Calculated properties

Compound & Symmetry & Case & Theory & Remark & Result \\
\hline
I₃La & Cmcm, orthorhombic & 2D sheet, layer number N = 1 & rVV10 & - & calculated minimum direct band gap 2.071 eV \\
YAlGe & I4/mmm & La substituting for Y, 1 in 10 & rev-vdW-DF2 & doubtful: it includes the strain energy of another functional's geometry & energy of substitution 0.26 eV \\
GaTiZn & P6̄m2, hexagonal & (112̄0) facet, 12.5 Å thick layer & PET-OMat-S (machine-learned potential) & - & surface energy σ 1.30 J m-2 \\
AmClO & P4/nmm, tetragonal & (101) facet, 10.2 Å thick layer & HSE06 & doubtful & electron affinity 3.54 eV \\
AuPSr & P2₁3, cubic & - & r²SCAN & - & cell volume per atom 24.2 Å³ per atom \\
Ag₂Au₂Pd₄Pt & Immm, orthorhombic & - & PET-OMAD-S (machine-learned potential) & - & heat of formation -0.04 eV/atom \\
As₄Ga₇P₃ & R3, rhombohedral & bismuth-for-arsenic substitution (Bi_{As}) (site 2 of 2), on 1 of 8 sublattice sites & LDA & doubtful: it includes the strain energy of another functional's geometry & energy of substitution 1.09 eV \\
orthorhombic NiO₃Y & - & (001) facet, 7.7 Å thick layer & r2SCAN+rVV10 & doubtful: the gap is so narrow that the bands may be crossed or inverted & calculated E_gap 0.12 eV \\